Formula & Space group & Method & Shear modulus [GPa] & Young's modulus E [GPa] \\
\hline
SrTm2O4 & Pnma & r2SCAN & 77 & 195 \\
Sr2ScGaO5 & Ima2 & r2SCAN & 63 & 162 \\
Cs3Mg2F7 & I4/mmm & r2SCAN & 23 & 60 \\
anti-Th3P4-type Gd4Bi3 & - & r2SCAN+rVV10 & 32 & 82 \\
Na3BiNi2O6 & C2/m & r2SCAN+U & 69 & 171 \\
Ba3In2O5Cl2 & I4/mmm & r2SCAN & 36 & 93 \\
AgInTeSe & I212121 & r2SCAN & 14 & 37 \\
Sc4SiTe3 & P63/mmc & r2SCAN & 43 & 108 \\
Ni15InSi8O32 & Cm & r2SCAN+U & 79 & 211 \\
Sc6Ni2Pd & Immm & r2SCAN & 27 & 74 \\
ScHf3S6 & C2/m & r2SCAN+rVV10 & 54 & 132 \\
double perovskite LiLa2SbO6 & - & r2SCAN & 58 & 144 \\
TiPd5Si & P4/mmm & r2SCAN+rVV10 & 80 & 212 \\
Y2Ni5B4 & C2/m & r2SCAN & 83 & 213 \\
Ag5TlIn7 & Imm2 & r2SCAN & 20 & 55 \\
potassium sulfide & P63/mmc & r2SCAN+rVV10 & 11 & 29 \\
Ta6W3Ru & P21/m & r2SCAN & 88 & 236 \\
Ba2(O2)F2 & C2/m & r2SCAN & 30 & 78 \\
FeIr3Al4 & P4/mmm & r2SCAN & 146 & 364 \\
Zr2Nb2C3 & C2/m & r2SCAN & 141 & 344 \\
CsHf2(AsO4)3 & R-3c & r2SCAN & 45 & 115 \\
Ba3O2 & I41md & r2SCAN & 7 & 19 \\
Hf5Si4 & P41212 & PBEsol & 95 & 236 \\
La3DyC8 & P4/mmm & r2SCAN & 31 & 85 \\
CrZr2O6 & P-1 & r2SCAN+U+rVV10 & 116 & 300 \\
Ta3Nb2B6 & Cmmm & r2SCAN & 223 & 534 \\
Ba4Hf3O10 & I4/mmm & r2SCAN & 82 & 206 \\
TbB & R-3m & r2SCAN+rVV10 & 38 & 99 \\
Ga7AlBi8 & F-43m & PBEsol & 21 & 55 \\
yttrium oxytungstate & P212121 & r2SCAN & 67 & 174 \\
Rb2Se2S & Cmc21 & r2SCAN+rVV10 & 9 & 22 \\
LuRhGe & Pnma & r2SCAN+rVV10 & 67 & 175 \\